{"formula": "InGa₅Se₅S", "sg": "Cm, monoclinic", "xc": "mBJ", "calculated band gap [eV]": 1.90}
{"formula": "IrRh3Cu3", "sg": "P63/m", "xc": "HSE06 hybrid DFT", "calculated band gap [eV]": 0.00}
{"formula": "Co₂Ni₂Cu", "case": "(10-10) surface slab, thickness ≈ 8 Å, indices referred to the ordered cell, Ir substituted for the outermost Ni", "xc": "HSE06 hybrid DFT", "calculated band gap [eV]": 0.00}
{"formula": "NbAlC", "sg": "P4/nmm, tetragonal", "xc": "HLE17", "calculated band gap [eV]": 0.00}
{"formula": "Cs₂Pt₂NiSe₄(110) slab", "sg": "Fmmm, orthorhombic", "case": "8.5 Å thin film", "xc": "r2SCAN meta-GGA", "calculated band gap [eV]": 0.00}
{"formula": "Ti₂TaRu₃(010) slab", "sg": "Cmmm, orthorhombic", "case": "19.5 Å thin film", "xc": "GAM", "calculated band gap [eV]": 0.00}
{"formula": "Cu₂Ni₅", "sg": "C2/m, monoclinic", "xc": "r2SCAN meta-GGA", "calculated band gap [eV]": 0.00}
{"formula": "Sc4AsSe4", "sg": "I4/m", "case": "(110) surface, 6.0 Å film", "xc": "DFT (PBEsol)", "calculated band gap [eV]": 0.00}
{"formula": "ordered BaSe₀.₇₅Te₀.₂₅", "sg": "Pmmm, orthorhombic", "xc": "HSE06 hybrid DFT", "calculated band gap [eV]": 2.60}
{"formula": "TaMoSe3Te", "sg": "Cm", "case": "sheet, 2 layers", "xc": "DFT-LDA", "calculated band gap [eV]": 0.00}
{"formula": "Hf₂CrN₃(001) slab", "sg": "Immm, orthorhombic", "case": "4.6 Å thin film", "xc": "HSE06 hybrid DFT", "calculated band gap [eV]": 0.00}
{"formula": "Ti₄InC₂P(11-20) slab", "sg": "P-6m2, hexagonal", "case": "7.8 Å thin film", "xc": "TASK", "calculated band gap [eV]": 0.00}
{"formula": "NbIr₈(100) slab", "sg": "I4/mmm, tetragonal", "case": "8.2 Å thin film", "xc": "DFT (PBEsol)", "calculated band gap [eV]": 0.00}
{"formula": "Hf₂CN₄(10-11) slab", "sg": "P-3m1, trigonal", "case": "11.3 Å thin film", "xc": "vdW-DF-C09", "calculated band gap [eV]": 2.67}
{"formula": "Pd₂P", "sg": "Cmc2₁, orthorhombic", "xc": "r2SCAN+SOC", "calculated band gap [eV]": 0.00}
{"formula": "YCoGe₂(100) slab", "sg": "Cmcm, orthorhombic", "case": "6.1 Å thin film", "xc": "HSE06 hybrid DFT", "calculated band gap [eV]": 0.00}
{"formula": "Ti5RuFe4", "sg": "P4/mmm", "case": "(110) surface, 8.3 Å film", "xc": "HSE06 hybrid DFT", "calculated band gap [eV]": 0.00}
{"formula": "La9Ga4", "sg": "I4/m", "case": "(101) surface, 14.0 Å film", "xc": "BEEF-vdW", "calculated band gap [eV]": 0.00}
{"formula": "perovskite rubidium copper trifluoride(100) slab", "sg": "I4/mcm, tetragonal", "case": "8.8 Å thin film", "xc": "HISS", "calculated band gap [eV]": 0.00}
{"formula": "MoFe₂Al(110) slab", "sg": "Fm-3m, cubic", "case": "10.2 Å thin film", "xc": "DFT (PBEsol)", "remark": "not the ground state", "calculated band gap [eV]": 0.00}
{"formula": "AgHgS", "sg": "C2/m", "xc": "GW (G₀W₀@r2SCAN)", "calculated band gap [eV]": 1.61}
{"formula": "PdAg₂GaF₆(110) slab", "sg": "P-1, triclinic", "case": "6.5 Å thin film", "xc": "HSE06 hybrid DFT", "calculated band gap [eV]": 0.00}
{"formula": "WGeAs(010) slab", "sg": "C2/m, monoclinic", "case": "8.1 Å thin film", "xc": "r2SCAN meta-GGA", "calculated band gap [eV]": 0.00}
{"formula": "Ba₂AuSb", "case": "(110) surface slab, ~12 Å thick, indexed on the ordered crystal's axes", "xc": "MS0", "calculated band gap [eV]": 0.59}